With r2SCAN+rVV10//rev-vdW-DF2, we obtain for Rh(100) with adsorbed CHCCHCO (remark: the same calculation in rev-vdW-DF2 missed its lab check) an energy of adsorption (negative = exothermic) of -5.01 eV and a reaction energy to form it from the gases CH4, H2O and H2 of 4.48 eV.
Calculations on atomic F adsorbed on Al-terminated γ-TiAl(110) precovered with 21.2 F per nm² (supercell area of 1.37 nm²) with r2SCAN+rVV10//rev-vdW-DF2 (remark: the same calculation in rev-vdW-DF2 missed its lab check on clean surfaces; the surface itself rearranges; an adsorbed state may be short-lived; the layer has a lower arrangement that the search missed; may include a further rebuilding of the surface; the layer is metastable; the slab's lower magnetic state isn't used) yield an energy of adsorption (negative = exothermic) of -6.04 eV.
Calculations on Al(CH3)3 adsorbed on Al/Rh-terminated RhAl(110) precovered with 15.8 Al per nm² (1.01 nm² cell) with r2SCAN+rVV10//rev-vdW-DF2 (remark: the same calculation in rev-vdW-DF2 missed its lab check on clean surfaces) yield an energy of adsorption (negative = exothermic) of -1.16 eV and an adsorption energy relative to that on the clean surface (positive = destabilized) of 0.51 eV.
With r2SCAN+rVV10//rev-vdW-DF2, we obtain for SiH2I2 adsorbed on Ru/Si-terminated CsCl-type RuSi(110) precovered with 7.2 Cl per nm² (0.97 nm² cell) (remark: the same calculation in rev-vdW-DF2 missed its lab check on clean surfaces; the layer rearranges into a higher form than its reference, and a lower one may exist; an adsorbed state may be short-lived) an energy of adsorption (negative = exothermic) of -0.83 eV.
With ωB97M-V//r2SCAN+rVV10, we obtain for SiMe3(OH) adsorbed on bare monoclinic HfO2(-111) (coverage 0.76 per nm², intact) (remark: not checked against measurements; at best metastable, as a reacted form is lower in r2SCAN+rVV10) an adsorption energy, defined as E(adsorbate/surface) − E(surface) − E(free adsorbate) of -1.69 eV.
With RPBE//rev-vdW-DF2, we obtain for Al(C2H5)2I adsorbed on Al/Cu-terminated θ-CuAl2(101) (remark: the same calculation in rev-vdW-DF2 missed its lab check; a bond is so stretched that an adsorbate may be little more than its pieces) an energy of adsorption (negative = exothermic) of -0.56 eV and a ΔE_form (ref. Al(s), CH4(g), HI(g), H2(g)) of 1.67 eV.
Calculations on Ni(CH2CHCH2)2 adsorbed on the CH2CHCH2-precovered (2.1 nm⁻²), Al/Ni-terminated NiAl(110) surface (supercell area of 0.94 nm²) with RPBE//rev-vdW-DF2 (remark: the same calculation in rev-vdW-DF2 missed its lab check on clean surfaces) yield an energy of adsorption (negative = exothermic) of 1.19 eV and an adsorption energy relative to that on the clean surface (positive = destabilized) of 0.63 eV.
With RPBE//rev-vdW-DF2, we obtain for SiCl4 adsorbed on the PF3-precovered Si-terminated NiSi2(111) surface (1.7 PF3/nm²) (supercell area of 1.15 nm²) (remark: the same calculation in rev-vdW-DF2 missed its lab check on clean surfaces) an energy of adsorption (negative = exothermic) of 0.22 eV and an adsorption energy relative to that on the clean surface (positive = destabilized) of -0.01 eV.
With optB88-vdW//rev-vdW-DF2, we obtain for CO adsorbed on Si-terminated tetragonal MoSi2(112) precovered with 9.7 CO per nm² (supercell area of 1.24 nm²) (remark: the same calculation in rev-vdW-DF2 missed its lab check on clean surfaces; the surface itself rearranges; the layer rearranges into a lower form than its reference; the layer has a lower arrangement that the search missed; may include a further rebuilding of the surface) an energy of adsorption (negative = exothermic) of 0.44 eV and an adsorption energy relative to that on the clean surface (positive = destabilized) of 1.17 eV.
With ωB97M-V//r2SCAN+rVV10, we obtain for Cl2 on bare beta-Si3N4(0001) (not dissociated, surface concentration 0.67E14 cm-2) (remark: not checked against measurements; the surface is metastable, as it has a lower form; at best metastable, as a reacted form is lower in r2SCAN+rVV10) an adsorption energy, defined as E(adsorbate/surface) − E(surface) − E(free adsorbate) of -0.82 eV.
With ωB97M-V//r2SCAN+rVV10, we obtain for AlEt3 adsorbed on bare MgO(100) (coverage 0.71 per nm², intact) (remark: not checked against measurements; counts from the monomer, though the vapour can be largely dimers) an adsorption energy, defined as E(adsorbate/surface) − E(surface) − E(free adsorbate) of -2.11 eV.
With r2SCAN+rVV10//rev-vdW-DF2, we obtain for the SiH2Cl2 adsorbate on the Si termination of TiSi2(111) (C54 structure) with an existing iodine adlayer of 5.9 atoms nm⁻² (supercell area of 1.36 nm²) (remark: the same calculation in rev-vdW-DF2 missed its lab check on clean surfaces; the surface itself rearranges; the layer rearranges into a lower form than its reference) an energy of adsorption (negative = exothermic) of -0.42 eV.
Calculations on CH3CH2OH on Ru(0001) with 2.9 TMM nm⁻² preadsorbed (1.02 nm² cell, tmm: trimethylenemethane) with rev-vdW-DF2 (remark: this method missed its lab check on clean surfaces) yield an energy of adsorption (negative = exothermic) of -0.32 eV.
Calculations on adsorbed SiCl4 on tetragonal WSi2(112) (Si termination, 14.5 F/nm² preadsorbed) (supercell area of 1.24 nm²) with rev-vdW-DF2 (remark: this method missed its lab check on clean surfaces; the surface itself rearranges; the layer rearranges into a lower form than its reference; the layer has a lower arrangement that the search missed; may include a further rebuilding of the surface) yield an energy of adsorption (negative = exothermic) of -0.35 eV and an adsorption energy relative to that on the clean surface (positive = destabilized) of 0.06 eV.
Calculations on RuCp2 adsorbed on bare InAs(110) (coverage 0.64 per nm², intact) with HSE06-D3//r2SCAN+rVV10 (remark: the same calculation in r2SCAN+rVV10 missed its lab check) yield an adsorption energy, defined as E(adsorbate/surface) − E(surface) − E(free adsorbate) of -0.90 eV.
Calculations on Co(tmeda)Cl2 adsorbed on Co/Si-terminated CoSi2(110) (tmeda: tetramethylethylenediamine) with RPBE//rev-vdW-DF2 (remark: the same calculation in rev-vdW-DF2 missed its lab check; some starts fell apart, so it may be short-lived) yield an energy of adsorption (negative = exothermic) of -0.07 eV and a formation energy E_f with respect to solid cobalt and gaseous CH4, NH3, HCl and H2 of 6.60 eV.
With optB88-vdW//rev-vdW-DF2, we obtain for SiI2 adsorbed on Si-terminated HfSi(210) (axes b < c < a) (remark: the same calculation in rev-vdW-DF2 missed its lab check) an energy of adsorption (negative = exothermic) of -3.18 eV and a reaction energy to form it from the gases HI, SiH4 and H2 of -3.30 eV.
With rev-vdW-DF2, we obtain for MoO2Br2 adsorbed on Si-terminated Mo3Si(110) precovered with 11.8 O per nm² (1.35 nm² cell) (remark: this method missed its lab check on clean surfaces; the surface itself rearranges; the layer rearranges into a higher form than its reference, and a lower one may exist; the layer has a lower arrangement that the search missed) an energy of adsorption (negative = exothermic) of -2.17 eV.
With HSE06-D3//r2SCAN+rVV10, we obtain for acetic acid adsorbed on fluorinated hexagonal La2O3(0001), with 15.0 F per nm² (coverage 0.83 per nm², intact) (remark: not checked against measurements; one of several forms of this termination; the surface is metastable, as it has a lower form) an adsorption energy, defined as E(adsorbate/surface) − E(surface) − E(free adsorbate) of -1.11 eV.
Calculations on AlEt3 adsorbed on bare In0.5Ga0.5As(110) (coverage 0.69 per nm², intact) with r2SCAN+rVV10 (remark: this method missed its lab check; the alloy is an ordered stand-in; counts from the monomer, though the vapour can be largely dimers) yield an adsorption energy, defined as E(adsorbate/surface) − E(surface) − E(free adsorbate) of -1.60 eV.
Calculations on atomic Cl adsorbed on Si-terminated PtSi(011) (axes b < a < c) precovered with 5.1 F per nm² (supercell area of 1.58 nm²) with r2SCAN+rVV10//rev-vdW-DF2 (remark: the same calculation in rev-vdW-DF2 missed its lab check on clean surfaces; the surface itself rearranges; the layer rearranges into a higher form than its reference, and a lower one may exist) yield an energy of adsorption (negative = exothermic) of -2.92 eV and an adsorption energy relative to that on the clean surface (positive = destabilized) of 1.09 eV.
With RPBE//rev-vdW-DF2, we obtain for SiH2Cl2 adsorbed on the CH2CHCH2-precovered (1.7 nm⁻²), Ni/Si-terminated NiSi(111) surface (supercell area of 1.16 nm²) (remark: the same calculation in rev-vdW-DF2 missed its lab check on clean surfaces) an energy of adsorption (negative = exothermic) of 0.21 eV and an adsorption energy relative to that on the clean surface (positive = destabilized) of 0.00 eV.
Calculations on CO adsorbed on GaN(0001), F-terminated at θ = 3/4 with respect to top Ga (not dissociated, surface concentration 0.95E14 cm-2) with HSE06-D3//r2SCAN+rVV10 (remark: not checked against measurements; the slab has an unscreened polarization field) yield an adsorption energy, defined as E(adsorbate/surface) − E(surface) − E(free adsorbate) of -0.93 eV.
Calculations on AlCl2F adsorbed on Al/Ir-terminated IrAl(110) precovered with 11.7 F per nm² (1.02 nm² cell) with RPBE//rev-vdW-DF2 (remark: the same calculation in rev-vdW-DF2 missed its lab check on clean surfaces; the surface itself rearranges; an adsorbed state may be short-lived; the layer has a lower arrangement that the search missed; may include a further rebuilding of the surface) yield an energy of adsorption (negative = exothermic) of -0.09 eV.